Calculated properties

formula & space group & system & functional & gaps to the conduction edge at other points (X) [eV] \\
\hline
MgTeSe (Se content 37.8%) & No. 216 & chemically disordered alloy & HSE06 & 3.53 \\